clean a-HfO2, ligand transfer O* + PCl3 → O-PCl2* + Cl*, which hands Cl to a top Hf atom (originally bonded to 5 O), simulation cell with a 1.19 nm² cross-section parallel to the surface | HSE06-D3(BJ)//r2SCAN+rVV10 (remark: not checked against measurements; one patch of a glass that a learned potential made) | reaction energy (from the separated reactants to the product) -3.13 eV | reaction energy (from the separated reactants to the product, at the best site found) -3.72 eV
bare Ru(0001) surface, reaction HfCp2Cl2 → C10H9Cl2Hf* + H* (by C-H scission; HfCp2Cl2 = dichlorobis(cyclopentadienyl)hafnium) at a full inhibitor layer of bis(dimethylamino)dimethylsilane (bound by SiMe2(NMe2)2 → SiC6H17N2* + ½ H2; 1.9 per nm²), cell footprint 1.57 nm² | rev-vdW-DF2//r2SCAN+rVV10 (remark: not checked against measurements; the inhibitors move aside, over an unknown barrier) | reaction energy (from the separated reactants to the adsorbed products) 0.28 eV